γ-zinc orthophosphate was studied in hybrid DFT (HSE06), where its calculated least direct gap equals 5.80 eV.